Ge3Sc2SeTe5 (space group R3m) by r²SCAN+rVV10 -> average volume per atom 27.7 Å³ per atom
NbSnS2Se2 (space group P-3m1) by rVV10 -> single-crystal elastic constant C33 44.12 GPa, single-crystal elastic constant C44 13.37 GPa, isotropic Poisson ratio (VRH) 0.252
WPtCu (space group P4/nmm), +2% biaxial strain in the (110) plane by HISS+SOC -> N(E) within ~0.2 eV of E_F 0.295 states/eV per atom, strain-induced change in total energy 8.356 meV per atom, average in-plane stress (σ_xx + σ_yy)/2 (tensile > 0) 4.532 GPa
MgCu4Zn (space group F-43m) by DFT (LDA) -> N(E) within ~0.2 eV of E_F 0.391 states/eV per atom
Rh2PdSi2 (space group P4/mbm) by DFT (r2SCAN) -> room-temperature resistivity 17.9 μΩ cm
TiPt2In (space group P4/mmm), cell parameters taken from ScPt2In by SOGGA -> N(E) within ~0.2 eV of E_F 0.692 states/eV per atom, average electron speed at the Fermi level 3.386 10⁵ m/s
Cd3Zn2Se4Te (space group Cm), at 4 GPa by DFT (r2SCAN) -> frequency of the lowest Γ-point optical mode (negative values denote imaginary frequencies) 30.40 1/cm
BaSrCaSeO6 (space group F-43m) by DFT-PBEsol -> average volume per atom 13.2 Å³ per atom
NiCuAl (space group Cmcm), biaxial ε_∥ = -2.4%, (010) plane by PET-OMat-S (machine-learned potential) (remark: without LO-TO splitting) -> ω_max(Γ) 369 1/cm
MgZnHgO3 (space group P2/m), uniaxial strain ε = +1% along [001] by DFT (r2SCAN) -> frequency of the lowest Γ-point optical mode (negative values denote imaginary frequencies) 67.97 1/cm, one-third of the trace of the high-frequency dielectric tensor 5.504, direction-averaged n(0) 2.346
PdIn2 (space group Fm-3m) by DFT (LDA) -> single-crystal elastic constant C44 30.66 GPa, isotropic Poisson ratio (VRH) 0.372, v_L (polycrystal) 3.959 km/s, polycrystalline shear wave velocity 1.785 km/s, Debye temperature from elastic constants 218.7 K
NiAgSn (space group I4/mmm) by MACE-MPA-0 (machine-learned potential) (remark: without LO-TO splitting) -> ω_max(Γ) 174 1/cm